{"formula": "Y2ScAg3", "sg": "P4/mmm", "xc": "DFT-r2SCAN", "average DOS within approximately ±0.2 eV of the Fermi level [states/eV per atom]": 0.621, "Drude plasma energy ħω_p averaged over directions [eV]": 4.846, "in-plane Drude plasma frequency [eV]": 5.002, "c-axis Drude plasma frequency [eV]": 4.517, "ρ0λ averaged over transport directions [10⁻¹⁶ Ω m²]": 12.36, "ρ0λ within the basal plane [10⁻¹⁶ Ω m²]": 11.65}
{"formula": "Zr-Ir-Cu compound ZrIrCu", "sg": "Cmcm, no. 63", "case": "at 5 GPa", "xc": "DFT-HSE06", "average volume per atom [Å³/atom]": 16}